Simulation summary

Q: What does vdW-DF3-opt2 give for InZn3Ba (I4mm, No. 107)?
A: The mean atomic volume is 23.5 Å³/atom.